H adatom on Ru(0001) precovered with 7.9 Cl atoms per nm², A = 1.02 nm² by r2SCAN+rVV10//rev-vdW-DF2 (remark: the same calculation in rev-vdW-DF2 missed its lab check on clean surfaces) => formation energy (against H2(g)) -0.11 eV, change in adsorption energy from the clean surface (positive if weaker) 0.62 eV
molecule of O2 occupying an interstice of a low-density amorphous InGaZnO4 network (mass density 5.53 g/cm³), relative to O2 gas with EF at the conduction band minimum, for a void-adjacent site whose q = 0 configuration is triplet O2 with neither O metal-bound by DD-PBE0 (remark: a learned potential made the glass; not checked against measurements, and a related check on crystals missed; without dispersion; one site in one model; includes a lasting rearrangement of the glass) => formation energy (charge 0) 0.49 eV, formation energy (charge -2) -1.86 eV
AlClF adsorbed on Al-terminated γ-TiAl(110) by RPBE//rev-vdW-DF2 (remark: the same calculation in rev-vdW-DF2 missed its lab check) => formation energy (against Al(s), HCl(g), HF(g) and H2(g)) -3.26 eV
Pt(CH2)(CH3)* on Si-terminated PtSi(011) (setting with b < a < c) by RPBE//rev-vdW-DF2 (remark: the same calculation in rev-vdW-DF2 missed its lab check) => formation energy (against Pt(s), CH4(g) and H2(g)) 1.69 eV